Simulation summary

Cu3Au-type VIr$_{3}$, titanium dopant on an iridium site, 1 in 24 by r2SCAN meta-GGA => density of states within about 0.4 eV of the Fermi level 0.622 states/eV per atom